Calculated properties

With r2SCAN, we obtain for the TeOF₂ (0 0 1) surface (space group P2₁, monoclinic) (top layer F, then Te) a calculated surface bandgap Eg of 4.87 eV. Calculations on the (010) surface of wurtzite-stannite Cu2HgGeS4 (space group Pmn21) (ending in 2 S over 2 Cu) with r2SCAN yield a calculated surface bandgap Eg of 0.36 eV. Calculations on the Sr₂Ru₃O₈ (1 1 0) surface (space group C2/m, monoclinic) (top layer O, then O and Sr) with r2SCAN yield a calculated surface bandgap Eg of 0.32 eV. With r2SCAN, we obtain for the Nd₂US₅ (1 1 0) surface (space group Pnma, orthorhombic) (top layer S, then 2 S) (remark: 4f levels left out) a calculated surface bandgap Eg of 0.25 eV. With r2SCAN, we obtain for the (21-34) surface of Y3ZrO6 (space group R-3) (ending in Y over YO2, Y and Zr2O8) a calculated surface bandgap Eg of 0.00 eV. Calculations on the (001) surface of SmCrS3 (space group Pnma) (ending in S over Sm) with r2SCAN (remark: 4f levels left out) yield a calculated surface bandgap Eg of 0.65 eV. Calculations on the γ-indium(III) selenide (11-20) surface (space group P6₁, hexagonal) (top layer Se, then Se and In₆Se₆) with r2SCAN+rVV10 yield a calculated surface bandgap Eg of 1.29 eV. With r2SCAN, we obtain for the (010) surface of CsTaB2O6 (space group Pmn21) (ending in O over Cs and Ta) a calculated surface bandgap Eg of 3.96 eV. Calculations on the wurtzite cadmium sulfide (21-30) surface (space group P6₃mc, hexagonal) (top layer CdS, then CdS) with r2SCAN+rVV10 yield a calculated surface bandgap Eg of 1.61 eV. With r2SCAN, we obtain for the (103) surface of Y2Si2O7 (space group P21/m) (ending in SiO2 over Y2O3) a calculated surface bandgap Eg of 3.51 eV. With r2SCAN, we obtain for the Ba₃In(BO₃)₃ (10-11) surface (space group R-3, rhombohedral) (top layer a half-occupied layer of InO₂, then 2 O) a calculated surface bandgap Eg of 3.26 eV. With r2SCAN, we obtain for the Ba₂La(CO₃)₃F (0 1 3) surface (space group P2₁/m, monoclinic) (top layer F, then 4 O) a calculated surface bandgap Eg of 3.94 eV. Calculations on a (0 0 1) slab of CsAlBr₄ (cesium tetrabromoaluminate) (space group Pnma, orthorhombic) (top layer Br, then Br and CsBr₂) with r2SCAN+rVV10 yield a calculated surface bandgap Eg of 4.82 eV. Calculations on the (11-20) surface of Ca4RuO6 (space group R-3c) (ending in Ca2O2 over Ca) with r2SCAN yield a calculated surface bandgap Eg of 0.52 eV. Calculations on the (110) surface of Na2ZnB6O11 (space group C2/c) (ending in O over Na, O, B, BO and NaBO2) with r2SCAN yield a calculated surface bandgap Eg of 4.66 eV. Calculations on a (0 1 0) slab of Sr₂SnO₄ (strontium orthostannate) (space group Cmce, orthorhombic) (top layer O, then Sr) with r2SCAN yield a calculated surface bandgap Eg of 3.29 eV.